At the HSE06 on r2SCAN geometries level, a Zn atom (bonded to 4 O; 3.24 Å from the defect) at an O vacancy (charge +2; the missing O was bonded to 2 In, 1 Ga and 1 Zn; nearest metals In at 2.3 Å, Zn at 2.4 Å, In at 2.4 Å, Ga at 2.7 Å and Zn at 3.2 Å) in amorphous InGaZnO₄ cooled from the melt at 3 K/ps (remark: such values missed their lab check; a learned potential made the glass) shows a ⁶⁷Zn quadrupolar coupling constant C_Q of 15.1 MHz.